First-principles data

[r2SCAN on r2SCAN+rVV10 geometries] clean Al(111), C atom (in C12H10Co2O6; bonded to H, C and 2 Co) of reacted dicobalt hexacarbonyl tert-butylacetylene (rearranged), coverage 0.91 × 10¹⁴ cm⁻² (remark: other products may be lower): Bader charge of C (ground state) = -0.35 e